Calculated properties

formula & space group & system & theory & remark & volume [Å³ per atom] \\
\hline
orthorhombic Hf2ZrTi3Nb3Pd3 & Cmm2, #35 & - & DFT-HSE06 & - & 18 \\
tetragonal B2NP & P-4m2, #115 & -3% biaxial strain in the (110) plane & GFN1-xTB (tight binding) & - & 8 \\
orthorhombic AuAg & Pmmn, #59 & - & DFT-HSE06 & - & 18 \\
trigonal GaIn2BAs4 & P3m1, #156 & - & DFT (LDA) & - & 22 \\
tetragonal ordered Cd0.75Hg0.25TlCl & I-42m, #121 & +2.4% biaxial strain in the (001) plane & DFT-HSE06 & - & 33 \\
cubic BaMg3Te4 & Pm-3m, #221 & - & PBEsol+D3 & - & 31 \\
orthorhombic ordered Hf0.5Ti0.5Nb4 & Cmmm, #65 & +1.5% biaxial strain in the (010) plane & DFT-r2SCAN & - & 18 \\
NaSiH & P21/m & - & DFT-PBEsol & - & 16 \\
hexagonal KGeSb & P63mc, #186 & - & MS2 & - & 32 \\
tetragonal MoRh6Ga & P4/mmm, #123 & - & DFT-HSE06 & - & 14 \\
rhombohedral CrMo3Ru2 & R-3m, #166 & - & DFT-HSE06 & - & 14 \\
orthorhombic VMnIrNi & Pmmm, #47 & -1% uniaxial strain along [100] & r²SCAN+rVV10 & doubtful & 13 \\